DFT results

Crystal, Space group, System, Method, Remark, Result
monoclinic BaPb2V6O18, "C2, #5", +3% shear strain between [001] and [010], PBEsol, -, lowest optical phonon at the zone centre (negative if imaginary) 30.42 cm⁻¹
rhombohedral GeBiTe3, "R-3, #148", -, PET-OMat-S+D3(BJ) (machine-learned potential), -, lowest optical phonon at the zone centre (negative if imaginary) 25.79 cm⁻¹
Mn3Pt2, P4/mmm, -, PET-OMat-S (machine-learned potential), not the ground state, lowest optical phonon at the zone centre (negative if imaginary) 42.90 cm⁻¹
rhombohedral ordered CaS0.5Te0.5, "R3m, #160", -, r2SCAN, -, lowest optical phonon at the zone centre (negative if imaginary) 111.9 cm⁻¹; mean lattice thermal conductivity at 300 K 3.567 W/(m K); lattice thermal conductivity across the c axis at 300 K 3.925 W/(m K); lattice thermal conductivity along the c axis at 300 K 2.852 W/(m K); mean lattice thermal conductivity at 300 K with a single isotope of each element 3.653 W/(m K)